Simulation summary

monoclinic RuCuAg2Co2 [C2/m]; r2SCAN; average nearest-neighbor distance around Cu (CN = 11) 2.664 Å; average nearest-neighbor distance around Ru (CN = 11) 2.705 Å